NiAs-type molybdenum mononitride, +2.25% uniaxial strain along [0001]
functional: PBE
density of states N(E) averaged over approximately E$_{F}$ ± 0.2 eV: 0.518 states/eV per atom
Fermi velocity averaged over the Fermi surface: 6.629 10⁵ m/s
uniaxial stress σ (positive in tension): 14.63 GPa

TiNbCo$_{4}$ (No. 51), +1.6% biaxial strain in the (010) plane
functional: PBEsol
lattice parameter along the a axis: 4.743 Å
lattice constant b: 4.614 Å
unit cell dimension c: 6.708 Å
crystal density: 8.519 g/cm³
average nearest-neighbor distance: 2.459 Å
longest Nb–X distance (X = first-shell neighbor): 2.928 Å

VTaO$_{4}$ (No. 115)
functional: CHGNet 0.3.0 (machine-learned potential)
remark: without LO-TO splitting
highest optical phonon frequency at Γ: 592 cm-1

Al4Sb3As (P3m1)
functional: PBE+D2
remark: doubtful: it includes the strain energy of another functional's geometry
formation enthalpy: -0.16 eV per atom